{"formula": "substitutional N at the O site in amorphous InGaZnO4 quenched at 3 K/ps", "case": "site mean, EF set to the CBM, μ values = ½E(N2) and ½E(O2)", "xc": "HSE06 (relaxed in HSE06)", "remark": "a learned potential made the glass; not checked against measurements, and a related check on crystals missed", "formation energy (charge +1) [eV]": 5.64, "formation energy (charge 0) [eV]": 4.69, "formation energy (charge -1) [eV]": 3.69}
{"formula": "Al(CH3) adsorbate on Ru(0001)", "xc": "rev-vdW-DF2", "remark": "this method missed its lab check", "formation energy (against Al(s), CH4(g) and H2(g)) [eV]": -1.04}
{"formula": "c-CCHCHCHCH/Mo(321)", "xc": "rev-vdW-DF2", "remark": "this method missed its lab check", "formation energy (against CH4(g) and H2(g)) [eV]": 3.59}
{"formula": "Cl_i in a-In-Ga-Zn-O (In:Ga:Zn = 1:1:2)", "case": "site where it sits as a chloride ion in charge state -1, Cl bonded to Zn at 2.37 Å and In at 2.68 Å, EF at the CBM, relative to ½Cl2", "xc": "HSE06 (relaxed in HSE06)", "remark": "a learned potential made the glass; not checked against measurements; one site in one model", "formation energy (charge -1) [eV]": -1.54}